{"formula": "HfO2", "sg": "P42/nmc", "case": "+3% biaxial strain in the (001) plane", "xc": "PBEsol", "remark": "without LO-TO splitting", "top optical phonon [cm-1]": 645, "expt.": "unstrained HfO2 (monoclinic, P21/c): highest zone-centre phonon = 774 cm⁻¹ (highest Raman-active mode, Raman spectroscopy)"}
{"formula": "tetragonal Cd4ZnO5", "sg": "I4/m", "xc": "MACE-MPA-0 (machine-learned potential)", "remark": "without LO-TO splitting", "top optical phonon [cm-1]": 404}
{"formula": "SnSe2", "case": "atomically thin sheet", "xc": "LDA", "remark": "without LO-TO splitting", "top optical phonon [cm-1]": 265}
{"formula": "tetragonal ZrWN", "sg": "P4/nmm", "xc": "PET-OMAD-S (machine-learned potential)", "remark": "without LO-TO splitting", "top optical phonon [cm-1]": 460}